First-principles data

At the r2SCAN meta-GGA level, Mo<sub>2</sub>MnB<sub>2</sub> (Immm) shows a plasma frequency ω<sub>p</sub> of 4.55 eV, a √⟨v_F²⟩ of 4.23 ×10⁵ m/s, a resistivity–mean free path product (ρλ) of 10.9 ×10⁻¹⁶ Ω m², a lowest plasma frequency ω<sub>p</sub> of 4.43 eV, a maximum plasma frequency of 4.75 eV and a best-axis ρλ of 9.93 ×10⁻¹⁶ Ω m².
According to r2SCAN meta-GGA, Y<sub>4</sub>Ni<sub>3</sub>Zn (Pmm2) has a plasma frequency ω<sub>p</sub> of 3.28 eV, a √⟨v_F²⟩ of 3.52 ×10⁵ m/s, a resistivity–mean free path product (ρλ) of 17.6 ×10⁻¹⁶ Ω m², a lowest plasma frequency ω<sub>p</sub> of 2.04 eV, a maximum plasma frequency of 3.78 eV and a best-axis ρλ of 13.4 ×10⁻¹⁶ Ω m².
According to r2SCAN meta-GGA, Sc<sub>2</sub>RhPt<sub>9</sub> (P4/mmm) has a plasma frequency ω<sub>p</sub> of 3.99 eV, a √⟨v_F²⟩ of 3.31 ×10⁵ m/s, a resistivity–mean free path product (ρλ) of 12.0 ×10⁻¹⁶ Ω m², a lowest plasma frequency ω<sub>p</sub> of 2.82 eV, a maximum plasma frequency of 4.46 eV and a best-axis ρλ of 9.92 ×10⁻¹⁶ Ω m².
At the r2SCAN meta-GGA level, YMnAl (Imma) shows a plasma frequency ω<sub>p</sub> of 3.66 eV, a √⟨v_F²⟩ of 3.56 ×10⁵ m/s, a resistivity–mean free path product (ρλ) of 14.6 ×10⁻¹⁶ Ω m², a lowest plasma frequency ω<sub>p</sub> of 3.41 eV, a maximum plasma frequency of 3.87 eV and a best-axis ρλ of 13.6 ×10⁻¹⁶ Ω m².